According to hybrid DFT (HSE06), CaY2O4 (Pnma) (remark: the crystal is unstable) has an energy released on reaction with ice of 0.97 eV per molecule.

At the r2SCAN+U level, Ba3CrO6 (Cmc21) (remark: the crystal is unstable) shows an energy released on reaction with ice of 1.13 eV per molecule.